First-principles data

crystal  space group  case  functional  remark  result
FeO6Sc3  Cmc21  -  GW (G0W0@r2SCAN)  not the ground state  50th-percentile optical transition energy 9.648 eV
Cl6Fr2Te  Fm-3m  +2.4% isotropic strain within the (110) plane  MGGAC  -  50th-percentile optical transition energy 8.880 eV
Na5InF8  I-4  -  HSE06+BSE  -  50th-percentile optical transition energy 11.72 eV
Cd2PbRb2Se4  C2/m  2 GPa  TASK  -  50th-percentile optical transition energy 5.927 eV
barite-type BaCrO4  -  -  r2SCAN  -  50th-percentile optical transition energy 6.474 eV
B2GaIn4P7  Imm2  -  PBEsol  -  50th-percentile optical transition energy 3.886 eV
ScAg2InS4  P2/m  -  r2SCAN  -  50th-percentile optical transition energy 5.180 eV
MgCdSe2  Amm2  +0.5% biaxial strain in the (100) plane  PBEsol  -  50th-percentile optical transition energy 5.266 eV; energy difference ΔE with respect to the unstrained lattice 0.068 meV per atom; average in-plane stress (tensile positive) 0.173 GPa
AsMg2N3  Cmc21  -  HSE06+BSE  -  50th-percentile optical transition energy 7.808 eV
Ag2GeMgSe4  Ama2  -  HSE06  -  50th-percentile optical transition energy 5.897 eV; E − E(I-4 ordering) 13.15 meV per atom
Al2As3In4Sb3  P-4m2  +1.2% isotropic strain within the (001) plane  TASK  -  50th-percentile optical transition energy 4.375 eV
ordered Cd0.2Hg0.6Mg0.2Se  Imm2  1.5 GPa  r2SCAN  -  50th-percentile optical transition energy 3.941 eV
O5SiY2  Pnma  -  PBEsol  -  50th-percentile optical transition energy 9.559 eV
Cl2OSe  P21/m  2 GPa  rev-vdW-DF2  -  50th-percentile optical transition energy 4.451 eV
CdO4SnZn  P2/m  -  r2SCAN  -  50th-percentile optical transition energy 8.525 eV
MgTiCl6  R-3  -  PBEsol  -  50th-percentile optical transition energy 4.689 eV
Pb6S2SeTe3  C2/m  -0.75% isotropic strain within the (001) plane  PBEsol  -  50th-percentile optical transition energy 2.151 eV; energy difference ΔE with respect to the unstrained lattice 0.769 meV per atom; average in-plane stress (tensile positive) -0.537 GPa
MgPb3S2SeTe  I4mm  uniaxial [110] strain of +1.6%, laterally clamped  PBEsol  -  50th-percentile optical transition energy 2.696 eV; energy difference ΔE with respect to the unstrained lattice 1.695 meV per atom; applied uniaxial stress (σ > 0 for tension) 1.278 GPa
CuC2N3  Cmcm  +1.2% shear strain between [001] and [100]  r2SCAN+D3(BJ)  -  50th-percentile optical transition energy 5.551 eV; energy difference ΔE with respect to the unstrained lattice -0.048 meV per atom; shear stress σs 0.008 GPa
Sr4GeSeBr2  P2/m  on the lattice of Sr4GeSeI2  r2SCAN  -  50th-percentile optical transition energy 3.138 eV
BaHgKSb  P42/mmc  -  HSE06  -  50th-percentile optical transition energy 2.199 eV
Mg2PbTe4Zn  Pm  -  r2SCAN  -  50th-percentile optical transition energy 4.375 eV
CCuNSe  P63mc  fixed CuCNS cell  r2SCAN  -  50th-percentile optical transition energy 5.431 eV
ordered Sb2SSe1.5Te0.5  Pm  -  rev-vdW-DF2  -  50th-percentile optical transition energy 2.135 eV